First-principles data

With r2SCAN on r2SCAN+rVV10 geometries, we obtain for a free-standing (0001) film of 4 cation layers cut from hexagonal (P-3m1) La2O3 (indexed on a 3.9 × 3.9 × 6.1 Å cell, 2×2 cell, with 1 H2O taken up on each face per 53 Å² cell) (remark: not checked against measurements; it may have no barrier to the lower form; only metastable) a ΔE with bulk hexagonal (P-3m1) and free H2O at 0 K as references of 220.1 meV per cation.